Simulation summary

r2SCAN+rVV10 run on atomic F adsorbed on Mo(110), with half a layer of O in threefold hollows (2×1), coverage of 0.89 × 10¹⁴ cm⁻² finished: shortest bond from adsorbate F to surface Mo = 2.10 Å
rev-vdW-DF2 run on single fluorine atom adsorbed on the clean β-Mo2N(001) surface, coverage of 0.69 × 10¹⁴ cm⁻² (remark: the surface is metastable, as it has a lower form; a bond of the surface opens) finished: shortest bond from adsorbate F to surface Mo = 1.92 Å